[DFT-HSE06] GaNbO4 in P2/c, No. 13, vanadium substitutional on Nb, 1 in every 8 substituted: computed maximum gap around the Fermi energy = 4.098 eV, computed HOMO-LUMO gap = 4.098 eV
[DFT-HSE06] LaTl2P2S7 in C2/m, No. 12: computed maximum gap around the Fermi energy = 3.138 eV, computed HOMO-LUMO gap = 3.138 eV
[MS0] YGaSe2 in R-3m, No. 166: computed maximum gap around the Fermi energy = 0.876 eV, computed HOMO-LUMO gap = 0.876 eV
[LAK] rhombohedral BiAlO3 in R3c, No. 161, Li_Bi, 1 in every 8 substituted: computed maximum gap around the Fermi energy = 3.962 eV, computed HOMO-LUMO gap = 0.000 eV